Task: estimate the HSE06 result for KDy2Cl7 in P2_1/c (remark: 4f levels left out).
Answer: computed Eg 5.85 eV

Q: What does HSE06 give for HfH2Se in R3m?
A: The computed Eg is 1.15 eV.